Computed values

| Compound | Space group | Functional | Formation energy [eV/atom] |
|---|---|---|---|
| Bi3NbO5 | #2 | r2SCAN+rVV10 | -1.8 |
| ZnTa2N4 | Fd-3m | r2SCAN | -1.0 |
| Fe3V2O8 | #36 | HSE06 | -2.1 |
| Fe2GaCrO6 | #8 | r2SCAN+U | -2.0 |